Crystal	Space group	Case	measured	Functional	Remark	Result
Sc3Hf5N8	R-3m	(01-12) surface	-	PBEsol	-	surface energy per unit area 1.61 J/m2
Bi2Ge2S5	No. 164	-	-	r2SCAN+rVV10	-	computed energy band gap 0.71 eV
rhombohedral lanthanum aluminum oxide	No. 167	-	-	r2SCAN+rVV10	-	modulus of rigidity 113 GPa; Young's modulus of elasticity 287 GPa
CuInTeS	No. 24	-	-	HSE06	-	computed energy band gap 0.81 eV
Cu3VSe4 (copper vanadium selenide)	No. 215	(100) slab	-	r2SCAN	may be polar	surface energy per unit area 0.62 J/m2
Cs2Sn2O3	Pnma	-	density 4.84 g/cm³ (orthorhombic)	r2SCAN+rVV10	-	density 4.99 g/cm3; E_hull (compound itself excluded from the hull) -51 meV per atom; cohesive energy of the solid 4.06 eV atom⁻¹
Fe3Co4Si	No. 139	-	-	PBEsol	-	modulus of rigidity 93 GPa; Young's modulus of elasticity 246 GPa
Hf6C5O	C2/m	(131) surface	-	RPBE	on (131), O next to Hf, H to C	E_ads(dissociated H2O, adjacent fragments, RPBE) -0.97 eV